Simulation summary

formula & symmetry & case & method & remark & result \\
\hline
2H-MoSe2 (P63/mmc) with Nb on 3.12% of the Mo sites (5.0×10²⁰ cm⁻³) & - & bulk layered crystal, periodic array of neutral dopants, at the undoped r2SCAN+rVV10 lattice, no spin-orbit coupling & LAK on r2SCAN+rVV10 geometries & not checked against measurements & energy of the conduction valley at 0.25 of the way from K to H relative to the band edge (undoped host) 0.172 eV; change on doping in the energy of the conduction valley at 0.25 of the way from K to H relative to the band edge 0.006 eV; depth of the valence valley at K below the valence band edge (undoped host) 0.315 eV; change on doping in the depth of the valence valley at K below the valence band edge -0.048 eV \\
Ti-doped monoclinic HfO$_2$ (P21/c) with 6.25% of cation sites substituted & - & film constrained in plane to the (001) net of the polar phase, biaxially strained by +3%, own lowest-energy orientation, alloy modeled by one Hf$_{30}$Ti$_2$O$_{64}$ SQS & PBEsol & not checked against measurements & shortest lattice parameter of the pseudocubic cell 5.058 angstrom; middle pseudocubic lattice parameter 5.148 angstrom; longest pseudocubic lattice constant 5.375 angstrom \\
gaseous MoCl2(PMe3) & - & name: dichloro(trimethylphosphine)molybdenum & ωB97M-V//ωB97X-D3(BJ) & not checked against measurements; a ground state's spin is unsure & adiabatic electron affinity (EA_a) 0.87 eV; negative-ion vertical detachment energy 1.54 eV \\
the fcc Cu(111) / Pmmn Cu3Al(100) junction & - & listed from the bottom up, matched at 4:1 surface cells, strained by up to 1.1%, close-packed rows parallel & RPBE & the same calculation in r2SCAN missed its lab check; an idealized interface & work of adhesion of Cu$_3$Al on Cu 2.24 J/m² \\
amorphous InGaZnO4 & - & O atom (bonded to 2 In, 1 Ga and 1 Zn; 3.42 Å from the defect) at an O vacancy holding one H (charge -1; as H on metal; the missing O was bonded to 1 In, 1 Ga and 1 Zn; nearest metals In at 1.8 Å, Zn at 1.9 Å, Ga at 2.1 Å, In at 2.7 Å and In at 3.5 Å) & HSE06 on r2SCAN geometries & such values missed their lab check; a learned potential made the glass; it may ionize in a larger cell; metals trap two of the electrons, and in HSE06 such forms are almost never as stable as charge +1 & ¹⁷O quadrupole coupling C_Q (eQV_zz/h) 2.95 MHz \\
C2 adsorbed on Al/Co-terminated CoAl(110) & - & - & rev-vdW-DF2 & the program warned about an electronic state & minimum adsorbate–surface C–Al distance 1.93 angstrom; minimum adsorbate–surface C–Co distance 2.07 angstrom; intramolecular C–C bond length of the adsorbed species 1.31 angstrom \\
a-SiO$_2$ (4.1 OH/nm²) & - & etch step (*O)SiF3 + HBr(g) → *OH + SiBrF3(g) (HBr breaking the last Si-O back bond; once the site has reacted with 2 HF), initial coordination shell of the reacting Si: 3 F at 1.56, 1.57 and 1.57 Å plus 1 O at 1.60 Å, scissile bond 1.60 Å, supercell area 1.45 nm² & transition-state theory on rev-vdW-DF2//r2SCAN+rVV10 & r2SCAN+rVV10 missed its lab check on barriers; a lower path may exist; one patch of a glass that a learned potential made; one site of one small amorphous model; the surface is metastable, as it has a lower form & log10 reaction rate (s⁻¹ per free site, from gas, 1 Torr, 25 °C) -13.2; log10 reaction rate (s⁻¹ per free site, from gas, 1 Torr, 250 °C) -6.7; log10 reaction rate (s⁻¹ per free site, from gas, 1 Torr, 600 °C) -3.2; base-10 logarithm of the first-order rate constant in s⁻¹ for reaction of the adsorbed reactant at 25 °C -8.8; base-10 logarithm of the first-order rate constant in s⁻¹ for reaction of the adsorbed reactant at 250 °C 0.0; base-10 logarithm of the first-order rate constant in s⁻¹ for reaction of the adsorbed reactant at 600 °C 4.6 \\
Cu2O(100) with 5.6 bridging OH per nm² (a model of copper's native oxide), carrying the product of RuCp2 → C10H9Ru* + H* (by C-H scission, and then H2O leaves to the gas, taking the surface's OH with it) & - & reaction Ru(C5H5)(C5H4)* + H2 → RuH(C5H4)* + CpH, slab cell with a surface area of 1.43 nm² & rev-vdW-DF2//r2SCAN+rVV10 & not checked against measurements; the precursor's own reaction is doubtful & activation energy E$_a$ referenced to the adsorbed state 1.58 eV; apparent barrier (transition state vs. separated reactants) 1.50 eV; reaction energy to the adsorbed products, relative to the separated reactants 1.28 eV; reaction energy from the separated reactants to the separated products 2.37 eV; energy of desorption of the volatile product 1.10 eV \\
a-GaZnO (Ga:Zn = 2:1) & - & Ga atom (neighbours O at 1.81, 1.83, 1.86 and 1.96 Å; nearest metal Zn at 2.74 Å; 4.65 Å from the defect) at an O vacancy (charge +1; the missing O was bonded to 3 Ga; nearest metals Ga at 1.8 Å, Ga at 1.9 Å, Ga at 2.7 Å, Ga at 3.4 Å and Zn at 3.4 Å) & LAK on r2SCAN geometries & a learned potential made the glass; this form is never the stable one in HSE06 & s-orbital spin population in the atom's PAW sphere 0.005 electrons; p-electron spin moment of the atom within its PAW sphere 0.005 electrons; d contribution to the atomic spin moment inside the PAW sphere 0.000 electrons \\
ligand-loss step Al(N(CH$_3$)$_2$)3Br(ad) → Al(N(CH$_3$)$_2$)2Br(ad) + N(CH$_3$)$_2$(ad) on the Al-terminated Al$_3$Ti(110) slab & - & - & harmonic transition-state theory on RPBE//rev-vdW-DF2 & - & log10(k$_1$/s⁻¹), forward step, T = 200 °C 8.9; log10(k$_1$/s⁻¹), forward step, T = 300 °C 9.7; log10(k$_1$/s⁻¹), forward step, T = 400 °C 10.2; log10 of the site-normalized backward rate constant in s⁻¹ at unit coverages, 300 °C -1.1 \\
zinc blende Si$_{0.5}$Ge$_{0.5}$ & - & fluorine-vacancy pair (F$_{i}$–Vac$_{Ge}$), alloy with ordered site occupancies, energetically preferred defect structure taken separately for each charge & HSE06 & the spin is unsure; it may have changed its form; not checked against measurements & formation energy shift for q = -1 at E$_F$ = E$_V$ under -2% in-plane biaxial strain on (001), energetically preferred orientation -262 meV \\
NiSi (nickel monosilicide) & Pnma & free-standing [001] nanowire (d = 0.57 nm), Ni$_6$Si$_6$ per period, 12 atoms in total & PBEsol on rescaled r2SCAN geometries & partly reconstructed from the ideal cut; functionals differ widely on its moments; its moments gain little, and may vanish with more k-points & max. site magnetic moment 0.00 Bohr magnetons \\